With HSE06, we obtain for oxygen vacancy (V_O) in the vicinity of the Al$_2$O$_3$/Al$_{0.25}$Ga$_{0.75}$N(0001) interface (4.7 Å deep in a-Al$_2$O$_3$ on N-face Al$_{0.25}$Ga$_{0.75}$N (000$\bar{1}$), interface 2, 3 Al neighbours) (remark: one site in one model; a lower structure may be missing; this method missed its lab check) a U_eff = E(q+1) + E(q−1) − 2E(q) at q = +1 of 0.26 eV.

With LAK, we obtain for B4 V3 (space group Immm) (crystal structure from r²SCAN, cell edges a, b, c in order of increasing length) a specific Sharvin conductance, (001) plane of 0.716 ×10¹⁵ S/m², a specific Sharvin conductance, (100) plane of 0.888 ×10¹⁵ S/m², a specific Sharvin conductance, (010) plane of 0.785 ×10¹⁵ S/m², a specific Sharvin conductance, (110) plane of 0.797 ×10¹⁵ S/m², a specific Sharvin conductance, (101) plane of 0.881 ×10¹⁵ S/m² and a specific Sharvin conductance, (011) plane of 0.781 ×10¹⁵ S/m².

Calculations on the fcc-Rh(111)/bcc-Ta(110) (2 ML)/fcc-Rh(111) junction (bottom/middle/top, surface cell ratio 11:9:11, ε$_{max}$ = 0.4%, in-plane rotation of close-packed rows between adjacent crystals 5° (lower interface), 5° (upper interface), leads co-oriented) with LAK + Landauer transport (remark: the same calculation in r2SCAN missed its lab check on sharp joins of pure metals; an idealized interface) yield an area-specific resistance of 1.62 fΩ m², a ⟨R⟩, average electron reflection probability of 78.3 % and a Landauer conductance per unit area of 0.4823 ×10¹⁵ S/m².

Calculations on Si_Al in the TaN(001)/a-Al$_2$O$_3$/TaN(001) stack with 4.8 excess O per nm² (interface 1, 2.9 Å from the electrode's outermost plane, site with 4 O neighbours, 8.0×10¹³ per cm²) with HSE06 (remark: one site in one model) yield a Bader electrons gained by the electrode from the defect of 0.42 and a net Bader charge of the Si atom of 3.28 e.